{"compound": "Co₄PtRh₂", "space_group": "R3m", "method": "vdW-DF2", "density of states within about 0.2 eV of the Fermi level [states/eV per atom]": 1.368, "spin polarisation near the Fermi level [%]": -23.20, "largest spin moment on one atom [μB]": 1.680}
{"compound": "(110) MgSc₄Y₅ surface", "space_group": "P4/mmm", "system": "9.7 Å film", "method": "PBEsol", "surface energy [J/m2]": 1.1}
{"compound": "Au₂GaSr", "space_group": "P6₃/mmc", "method": "PBEsol", "remark": "without LO-TO splitting", "highest zone-center phonon frequency [cm-1]": 168}
{"compound": "S₄SnTe", "space_group": "Pmn2₁", "system": "two-dimensional crystal, 4 layers", "method": "r²SCAN+D3(BJ)", "cleavage energy [J/m2]": 0.3}
{"compound": "SeTe₃Zr₂", "space_group": "Pm", "method": "vdW-DF-cx", "density of states within about 0.4 eV of the Fermi level [states/eV per atom]": 0.266}
{"compound": "MoTa₃W₂", "space_group": "Pm", "system": "neutral Ta monovacancy (V_Ta) (next to 4 Mo, 4 Ta and 6 W), 36-atom cell", "method": "HSEsol", "density of states within about 0.4 eV of the Fermi level [states/eV per atom]": 0.636}
{"compound": "In₃Pd₂Sr₂", "space_group": "C2/m", "method": "PBEsol", "density of states within about 0.4 eV of the Fermi level [states/eV per atom]": 0.509}
{"compound": "(101̄1) AlB2-type vanadium diboride surface", "system": "7.8 Å film", "method": "PBEsol", "surface energy [J/m2]": 2.5}